## Y2SbTe5 (Amm2, #38)
DFT (PBEsol) results
atomic volume: 28.9 Å3/atom

## TaNCl (R-3m)
r2SCAN+rVV10 results
ρ_calc: 7.96 g/cm^3
cohesive energy per atom: 6.18 eV/atom
density of states at the Fermi energy: 0.276 per eV per atom

## α-PbO2-type GeO2
r2SCAN, averaged at 300 K results
average effective mass of holes: 2.30 m_e

## BaAu2H2 (P6/mmm, #191)
a learned potential, on a structure that the potential relaxed and DFT didn't results
equilibrium volume V0 from ML force field relaxation only (no DFT relaxation): 16.12 Å3/atom
MLIP formation energy (MLIP-relaxed structure, no DFT relaxation): -0.317 eV/atom
machine-learned force field energy above the hull of competing phases (MLFF-optimised geometry, not optimised by DFT): 99 meV per atom

## CsPtP (P-6m2, #187)
r2SCAN meta-GGA results
atomic volume: 27.4 Å3/atom

## BaPoO3 (Imma)
HSE06 hybrid DFT results
computed minimum direct energy gap: 0.34 eV

## SrSn2As2 (R-3m, #166)
r2SCAN+rVV10 results
ρ_calc: 5.73 g/cm^3
energy above the lowest-energy combination of other phases: -30 meV per atom
cohesive energy per atom: 3.65 eV/atom
density of states at the Fermi energy: 0.02 per eV per atom

## Y3PS3 (Pm-3m, #221)
r2SCAN meta-GGA results
E_form: -2.15 eV/atom

## RbBr2 (C2/m)
r2SCAN+rVV10 results
E_form: -1.33 eV/atom

## TlBa2TaO6 (Fm-3m, #225)
a calculation of effective masses (r2SCAN on HSE06's structure, without spin-orbit coupling) results
effective hole mass mh* along the direction of smallest mass: 0.75 m_e
maximum eigenvalue of the hole effective-mass tensor: 0.75 m_e
vertical energy spacing from the valence band edge to the next band below: 0.00 eV
smallest splitting between the lowest and next conduction bands near the conduction band minimum: 1.71 eV
closest approach in energy of the top valence band to the next lower band around the VBM: 0.00 eV

## Hg2Te3O8 (C2/c, #15)
HSE06 hybrid DFT results
high-frequency dielectric constant: 3.68
frequency of the lowest-lying optic mode at the zone centre: 24 cm-1
max. Gamma-point phonon frequency (incl. LO/TO splitting): 782 cm-1

## ZrGeSb (Pnma, #62), species: O2
r2SCAN meta-GGA results
negative of the reaction energy for O2 uptake: 9.28 eV per molecule
O2 uptake by weight in the first reaction step: 11.2 %